DFT results

r2SCAN+rVV10 with HSE06 band edges predicts that RhTe(10-11) [P63/mmc]/SnS(100) [Pnma] (remark: this method failed a lab check: a barrier's change between two metals on one substrate) has an n-type Schottky barrier of 0.45 eV.
r2SCAN+rVV10 with HSE06 band edges gives monolayer Bi2Te3 on a PdTe2 electrode (remark: this method failed a lab check: a barrier's change between two contacts, against spectra) an n-type Schottky barrier of -0.502 eV and a p-type Schottky barrier of 0.939 eV.
r2SCAN+rVV10 with HSE06 band edges predicts that monolayer BiOBr on a Nb(100) electrode (remark: the sheet didn't stay whole; this method failed a lab check: a barrier's change between two contacts, against spectra) has an n-type Schottky barrier of -0.867 eV.
r2SCAN+rVV10 with HSE06 band edges predicts that Ta2C(01-11) [P-3m1]/BiCuS2(001) [Pnma] (remark: this method failed a lab check: a barrier's change between two metals on one substrate) has an n-type Schottky barrier of 0.19 eV.
r2SCAN+rVV10 with HSE06 band edges gives Pm-3m NiAl(110) on Fm-3m PbS(100) (remark: this method failed a lab check: a barrier's change between two metals on one substrate) an n-type Schottky barrier of -0.06 eV.
r2SCAN+rVV10 with HSE06 band edges predicts that Ag(111) [Fm-3m]/K3Bi(0001) [P63/mmc] (remark: this method failed a lab check: a barrier's change between two metals on one substrate) has an n-type Schottky barrier of -0.37 eV and a p-type Schottky barrier of 0.43 eV.
r2SCAN with hybrid band edges predicts that amorphous Ge0.7Si0.3O2 on monolayer WSe2 (remark: a learned potential made the glass; this method failed its lab check) has a conduction band offset (CBO, Ge0.7Si0.3O2 relative to WSe2) of 0.354 eV.
r2SCAN with HSE06 band edges gives ZrGa on InGaAs2(001) (remark: this method failed its lab check) an n-type Schottky barrier of 0.12 eV.
r2SCAN+rVV10 with HSE06 band edges predicts that Pt(111)/AlPO4(10−12) has an n-type Schottky barrier of 3.99 eV.
r2SCAN+rVV10 with HSE06 band edges predicts that Ta5B6(010) [Cmmm]/AlN(10-10) [P63mc] (remark: this method failed a lab check: a barrier's change between two metals on one substrate) has an n-type Schottky barrier of 2.14 eV and a p-type Schottky barrier of 3.50 eV.
r2SCAN with HSE06 band edges predicts that WN on InAlP2(001) (remark: this method failed its lab check) has an n-type Schottky barrier of 1.06 eV and a p-type Schottky barrier of 1.17 eV.
r2SCAN+rVV10 with HSE06 band edges predicts that P-6m2 MoP(10-10) on I-43d Bi4Ge3O12(100) (remark: this method failed a lab check: a barrier's change between two metals on one substrate) has an n-type Schottky barrier of 1.72 eV.
r2SCAN+rVV10 with HSE06 band edges predicts that Hf2Si(001) [I4/mcm]/PbBr2(100) [Pnma] (remark: this method failed a lab check: a barrier's change between two metals on one substrate) has an n-type Schottky barrier of 1.09 eV.
r2SCAN with hybrid band edges predicts that the monolayer MoTe2/a-Ti0.7Ga0.3O1.85 interface (remark: a learned potential made the glass; this method failed its lab check) has a conduction band offset (CBO, Ti0.7Ga0.3O1.85 relative to MoTe2) of 0.206 eV.
r2SCAN+rVV10 with HSE06 band edges predicts that FeB(001) [Pnma]/InPS4(100) [I-4] (remark: this method failed a lab check: a barrier's change between two metals on one substrate) has an n-type Schottky barrier of 1.75 eV and a p-type Schottky barrier of 1.71 eV.
r2SCAN+rVV10 with HSE06 band edges gives Mo(110) on AlPO4(10−12) (berlinite structure) an n-type Schottky barrier of 3.12 eV.